{"formula": "monoclinic SrZnB₂O₅", "sg": "C2, #5", "xc": "DFT-PBEsol", "computed VBM–CBM gap [eV]": 3.64}